DFT results

Co₆InO₈ (space group Fm-3m); LDA; magnetic moment 0.47 μB per atom
Ni2Cu (space group Immm); r2SCAN; magnetic moment 0.41 μB per atom
CoPd3 (space group Cmmm); HSE06; magnetic moment 0.79 μB per atom; vs measured: CoPd3 (phase not stated): saturation moment per atom = 0.84 μB
GdAg₂In (space group Fm-3m), +6.75% shear strain between [110] and [001]; PBEsol; magnetic moment 1.78 μB per atom